DFT results

ordered In₀.₆Al₀.₄P₀.₈Sb₀.₂ (R3m, No. 160) by r2SCAN -> conduction-band effective mass 0.11 mₑ
ordered Mg₀.₂₅Cd₀.₂₅Zn₀.₅O (I-4m2, No. 119) by LDA (VWN) (remark: doubtful: the gap is so narrow that the bands may be inverted) -> conduction-band effective mass 0.20 mₑ